Simulation summary

Ga₆P₂As₃Sb (#25), neutral arsenic self-interstitial, pure-element reservoirs, 24-atom supercell / r²SCAN+D3(BJ) / E_f 3.3 eV
MnB (Cmcm), Ni substituting for Mn, 1 in 12 / SevenNet-l3i5 (machine-learned potential) / substitutional energy 0.8 eV